formula, symmetry, functional, remark, energy of mixing from Cd3Hg2Se4Te and Cd3Zn2Se4Te in the Cm structure [meV/atom]
monoclinic Cd3ZnHgSe4Te, Cm, HSEsol, doubtful: it includes the strain energy of another functional's geometry, 4.876